{"formula": "Np2K2O7", "sg": "#74", "xc": "r²SCAN+U", "average Bader volume of K [Å^3]": 19.9, "average Bader volume of Np [Å^3]": 14.3, "average Bader volume of O [Å^3]": 16.2}
{"formula": "Cu3Ca2P4", "sg": "#72", "xc": "DFT (r2SCAN)", "average Bader volume of Ca [Å^3]": 12.8, "average Bader volume of Cu [Å^3]": 13.2, "average Bader volume of P [Å^3]": 21.3}
{"formula": "AgCaAs", "sg": "#129", "xc": "DFT (r2SCAN)", "average Bader volume of Ca [Å^3]": 14.2, "average Bader volume of Ag [Å^3]": 19.4, "average Bader volume of As [Å^3]": 32.1}
{"formula": "GaCu3Sr", "sg": "#74", "xc": "DFT (r2SCAN)", "average Bader volume of Sr [Å^3]": 20.0, "average Bader volume of Cu [Å^3]": 17.8, "average Bader volume of Ga [Å^3]": 21.3}
{"formula": "ZnAu4Mn", "sg": "#12", "xc": "DFT (r2SCAN)", "average Bader volume of Mn [Å^3]": 10.7, "average Bader volume of Au [Å^3]": 19.3, "average Bader volume of Zn [Å^3]": 11.3}
{"formula": "ThCa6Te8", "sg": "#225", "xc": "r²SCAN+rVV10", "average Bader volume of Ca [Å^3]": 14.8, "average Bader volume of Th [Å^3]": 23.7, "average Bader volume of Te [Å^3]": 49.6}
{"formula": "Ga4PdSr", "sg": "#63", "xc": "DFT (r2SCAN)", "average Bader volume of Sr [Å^3]": 17.9, "average Bader volume of Pd [Å^3]": 20.9, "average Bader volume of Ga [Å^3]": 19.7}
{"formula": "Rh5ZrY4", "sg": "#123", "xc": "DFT (r2SCAN)", "average Bader volume of Y [Å^3]": 14.5, "average Bader volume of Zr [Å^3]": 13.5, "average Bader volume of Rh [Å^3]": 24.7}
{"formula": "PaGe3", "sg": "#221", "xc": "DFT (r2SCAN)", "average Bader volume of Pa [Å^3]": 19.8, "average Bader volume of Ge [Å^3]": 19.1}
{"formula": "VRu2Pt", "sg": "P4/mmm", "xc": "DFT (r2SCAN)", "average Bader volume of V [Å^3]": 9.0, "average Bader volume of Ru [Å^3]": 14.5, "average Bader volume of Pt [Å^3]": 17.0}
{"formula": "AuAgY", "sg": "#63", "xc": "DFT (r2SCAN)", "average Bader volume of Y [Å^3]": 14.8, "average Bader volume of Ag [Å^3]": 21.9, "average Bader volume of Au [Å^3]": 26.4}
{"formula": "PuMg2Ba3O9", "sg": "#164", "xc": "DFT (r2SCAN)", "average Bader volume of Ba [Å^3]": 22.2, "average Bader volume of Mg [Å^3]": 4.7, "average Bader volume of Pu [Å^3]": 12.5, "average Bader volume of O [Å^3]": 13.9}
{"formula": "Ir3Co3W2", "sg": "#6", "xc": "DFT (r2SCAN)", "average Bader volume of W [Å^3]": 12.7, "average Bader volume of Co [Å^3]": 10.4, "average Bader volume of Ir [Å^3]": 16.4}
{"formula": "Sn2P2S6", "sg": "#12", "xc": "r²SCAN+rVV10", "average Bader volume of Sn [Å^3]": 24.4, "average Bader volume of P [Å^3]": 10.8, "average Bader volume of S [Å^3]": 30.6}
{"formula": "ordered Na0.5Li0.5GeBr3", "sg": "#15", "xc": "r²SCAN+rVV10", "average Bader volume of Na [Å^3]": 9.4, "average Bader volume of Li [Å^3]": 4.1, "average Bader volume of Ge [Å^3]": 19.0, "average Bader volume of Br [Å^3]": 39.2}
{"formula": "pyrochlore Hg2Sb2O7", "xc": "DFT (r2SCAN)", "average Bader volume of Hg [Å^3]": 17.8, "average Bader volume of Sb [Å^3]": 8.7, "average Bader volume of O [Å^3]": 12.5}
{"formula": "MnCrV", "sg": "#107", "xc": "DFT (r2SCAN)", "average Bader volume of V [Å^3]": 11.8, "average Bader volume of Cr [Å^3]": 13.7, "average Bader volume of Mn [Å^3]": 14.5}
{"formula": "AcLi2PO", "sg": "#63", "xc": "DFT (r2SCAN)", "average Bader volume of Li [Å^3]": 3.2, "average Bader volume of Ac [Å^3]": 23.5, "average Bader volume of P [Å^3]": 34.6, "average Bader volume of O [Å^3]": 15.8}
{"formula": "FeSiB", "sg": "#12", "xc": "DFT (r2SCAN)", "average Bader volume of Fe [Å^3]": 10.2, "average Bader volume of Si [Å^3]": 10.8, "average Bader volume of B [Å^3]": 9.0}
{"formula": "BiLa5Se4", "sg": "#71", "xc": "r²SCAN+rVV10", "average Bader volume of La [Å^3]": 24.0, "average Bader volume of Bi [Å^3]": 42.6, "average Bader volume of Se [Å^3]": 33.8}
{"formula": "Pd6BaGe4", "sg": "#187", "xc": "DFT (r2SCAN)", "average Bader volume of Ba [Å^3]": 22.9, "average Bader volume of Pd [Å^3]": 17.7, "average Bader volume of Ge [Å^3]": 15.4}
{"formula": "HfTiO4", "sg": "P-1", "xc": "DFT (r2SCAN)", "average Bader volume of Hf [Å^3]": 9.9, "average Bader volume of Ti [Å^3]": 7.0, "average Bader volume of O [Å^3]": 12.1}
{"formula": "Zn3PI3", "sg": "#6", "xc": "r²SCAN+rVV10", "average Bader volume of Zn [Å^3]": 15.9, "average Bader volume of P [Å^3]": 27.9, "average Bader volume of I [Å^3]": 43.0}
{"formula": "Na2Te2O5", "sg": "#15", "xc": "DFT (r2SCAN)", "average Bader volume of Na [Å^3]": 8.6, "average Bader volume of Te [Å^3]": 19.1, "average Bader volume of O [Å^3]": 16.3}